K2LiAlH6 (No. 166), temperature: 300 K by r²SCAN -> lattice contribution to the thermal conductivity along a within one grain of size 100 nm 3.3 W/(m K), b-axis lattice thermal conductivity of a single 100 nm grain 3.3 W/(m K), single-grain lattice thermal conductivity κ_l (c axis, 100 nm grain) 2.9 W/(m K)
MgTiNi2Sb2 (No. 122), temperature: 300 K by r²SCAN -> lattice contribution to the thermal conductivity along a within one grain of size 100 nm 6.3 W/(m K), b-axis lattice thermal conductivity of a single 100 nm grain 6.3 W/(m K), single-grain lattice thermal conductivity κ_l (c axis, 100 nm grain) 5.8 W/(m K)
CrVAsO6 (No. 102), temperature: 600 K by r2SCAN+U -> lattice contribution to the thermal conductivity along a within one grain of size 100 nm 7.5 W/(m K), b-axis lattice thermal conductivity of a single 100 nm grain 7.5 W/(m K), single-grain lattice thermal conductivity κ_l (c axis, 100 nm grain) 8.4 W/(m K)
BaMg2BiSb (No. 156), temperature: 600 K by r2SCAN+rVV10 -> lattice contribution to the thermal conductivity along a within one grain of size 100 nm 1.9 W/(m K), b-axis lattice thermal conductivity of a single 100 nm grain 1.9 W/(m K), single-grain lattice thermal conductivity κ_l (c axis, 100 nm grain) 1.5 W/(m K)